{"formula": "LuLaO3", "sg": "R-3c, no. 167", "case": "electrons in the conduction band", "xc": "HSE06 + spin-orbit coupling", "maximum PF/τ at 300 K with a Seebeck coefficient of at least 100 μV/K in magnitude [×10¹⁰ W/(m K² s)]": 3.2}
{"formula": "Ga7Se10", "sg": "R32, no. 155", "case": "electrons in the conduction band", "xc": "r²SCAN + spin-orbit coupling", "peak τ-scaled power factor σS²/τ at 300 K [×10¹⁰ W/(m K² s)]": 15, "peak τ-scaled power factor σS²/τ at 600 K [×10¹⁰ W/(m K² s)]": 21, "peak τ-scaled power factor σS²/τ at 900 K [×10¹⁰ W/(m K² s)]": 23}